DFT results

Compound; Symmetry; Case; Theory; Remark; E_form [eV]
Sc4RhPt2Pd; R-3m; point defect Pt_Pd (q = 0), 32-atom cell, μ_i = μ_i(pure element); HSE06; doubtful: it includes the strain energy of another functional's geometry; -0.49
HfNb6AlC4; P-6m2; point defect Hf_Nb (q = 0) (site 2 of 3), 48-atom cell, μ_i = μ_i(pure element); PET-MAD-S 1.6 (machine-learned potential); -; -0.46